Calculated properties

Crystal & Symmetry & Method & Result \\
\hline
Au$_2$Pd$_5$Y & #139 & r²SCAN & compression modulus 150 GPa \\
Al$_2$RhY & #63 & r²SCAN & R(450 nm) 47 %; R(550 nm) 53 %; R(633 nm) 58 %; R(650 nm) 59 % \\
Pt$_4$Sr$_2$GeSb$_3$ & #115 & r²SCAN & real permittivity ε′ at 633 nm -3.6; absorptive part ε$_2$ of the complex permittivity for 633 nm light 12 \\
AlIn$_2$TlF$_6$ & #2 & r²SCAN & energy above the ground-state hull 49 meV per atom; energy of cohesion 4.24 eV atom⁻¹; mass per unit volume 5.65 g/cm^3; E$_{form}$ (SOC) -2.640 eV atom⁻¹ \\
Zn$_2$Y$_2$Te & #187 & r²SCAN & enthalpy of formation -0.90 eV atom⁻¹ \\
RuLiF$_6$ & #148 & r²SCAN & bulk modulus divided by modulus of rigidity 0.97; longitudinal wave velocity 3.46 km s⁻¹; speed of sound (transverse waves) 2.28 km s⁻¹; v$_m$ 2.49 km s⁻¹; Debye temperature 321 K; κ$_L$,min 0.84 W/(m·K) \\
NpHI$_6$ & #12 & HSE & calculated bandgap 0.49 eV \\
Cs3In2P3 & P21/m & r2SCAN+rVV10 & d$_{NN}$(In–P) 2.55 Å; d$_{NN}$(Cs–P) 3.49 Å \\